crystal, symmetry, theory, remark, result
CuSb2, Pa-3, r²SCAN+rVV10, -, formation energy per atom 0.1 eV atom⁻¹
La3ScGe3, Pnma, r2SCAN, the magnetic order is undecided, maximum local magnetic moment 0.17 Bohr magnetons; net magnetization 0.00 T; magnitude of the spin polarisation of the Fermi-level density of states 0.00 %; energy by which FM order is favored over the best competing order -1 meV per magnetic atom
Nb2VO7, P1, r²SCAN+U+rVV10, -, maximum local magnetic moment 0.73 Bohr magnetons
TaCO4, R-3m, r²SCAN+rVV10, -, V/N 15 Å3/atom
HfGe2N4, Pbam, r2SCAN, -, calculated band gap 1.9 eV
MnAu6Zn, C2/m, r2SCAN, the magnetic order is undecided, maximum local magnetic moment 4.27 Bohr magnetons; net magnetization 0.38 T; magnitude of the spin polarisation of the Fermi-level density of states 3 %; energy by which FM order is favored over the best competing order 1 meV per magnetic atom
BiCu3SnS4, Pbca, r²SCAN+rVV10, -, magnetic moment 0.0 μB/atom
Fe4Ge3, R-3m, r2SCAN, -, maximum local magnetic moment 2.66 Bohr magnetons; net magnetization 0.00 T; magnitude of the spin polarisation of the Fermi-level density of states 0.00 %; energy by which FM order is favored over the best competing order -8 meV per magnetic atom